Calculated properties

r²SCAN+rVV10 predicts that Ba₃Au₄Bi₂ (C2/m) has a g(E_F) of 0.33 per eV per atom.
r²SCAN+U shifted to the HSE06 gap gives V4(P4O13)(PO4)(P2O7) (P-1) a n (λ = 589 nm, E at 61° to a) of 1.10, a n (λ = 589 nm, E at 31° to a) of 1.52 and a principal index of refraction at λ = 589 nm with vibration direction 17° from c of 1.61.
r²SCAN gives Mg2Pd4Pt2P (I4/mmm) an unscreened free-electron (Drude) plasma energy of 3.98 eV, a minimum principal-axis bare plasma energy ħω_p,min of 3.89 eV, a first (lowest) plasmon energy of 16.58 eV, a negative of the ratio of the real to the imaginary part of the permittivity at 633 nm of 0.48, a solar energy absorption of an opaque layer of 39 % and a VLT (10 nm film) of 32 %.
r²SCAN gives L12 TiZn₃ a volume scaling exponent of the magnetic moment of 2.13 and an incompressibility K of 112 GPa.
r²SCAN gives LaGdZn₂Sb₂O₂ (P4mm) an absolute value of the spin moment μ_S at the Gd site (SOC included) of 6.84 μ_B.
r²SCAN+rVV10 gives BaNi (R-3m) a magnitude of the Ni quadrupole coupling constant of 0.913 MHz and a highest ν_NQR(Ni) of 0.457 MHz.
r²SCAN predicts that ScTaB₄ (Immm) has a bulk modulus K of 260 GPa.
r²SCAN gives Zr₅Ga₃ (P6₃/mcm) a Zr–Ga nearest-neighbor distance of 2.77 Å.